crystal  symmetry  system  functional  remark  surface energy [J/m2]
(100) AuCuSi2Sr surface  I-4m2  6.4 Å slab  PET-OMAD-S (machine-learned potential)  -  1.03
(10-10) Ga3Nb2Pt surface  P63/mmc  8.9 Å slab  r2SCAN  -  1.73
(110) Al3CoNiRh surface  P4mm  8.2 Å slab  PBEsol  -  2.00
(11-20) CuTe2Zn surface  P3m1  4.1 Å slab  HSE06  doubtful: it includes the strain energy of another functional's geometry  0.25
(010) Bi2La3Te surface  Immm  9.8 Å slab  HSE06  doubtful: it includes the strain energy of another functional's geometry  0.46
MoCr4  I4/m  (100) surface, 16.1 Å film  r²SCAN+rVV10  -  3.81
(10-11) Al7La6 surface  R-3m  5.0 Å slab  PET-OMAD-S (machine-learned potential)  -  0.89
(010) CdHgTe5Zn3 surface  Cm  4.4 Å slab  r²SCAN+D3(BJ)+SOC  doubtful: it includes the strain energy of another functional's geometry  0.32
RhGeO4  Cmmm  (100) surface, 12.6 Å film  SevenNet-l3i5 (machine-learned potential)  -  0.60
(10-10) Ga2LaPd2Sc surface  P-3m1  7.7 Å slab  vdW-DF  doubtful: it includes the strain energy of another functional's geometry  1.22
Ca6Sn2O  Fm-3m  (111) surface, 5.6 Å film  PBEsol  -  0.83
(111) vacancy-ordered double perovskite potassium hexachlorotitanate surface  -  5.6 Å slab  PBEsol  -  0.06